Calculated properties

antifluorite Mg$_{2}$Sn (space group #225) | DFT (PBEsol) | bulk modulus 44 GPa; vs experimental value: bulk modulus 41.3 GPa (Voigt average from measured stiffnesses)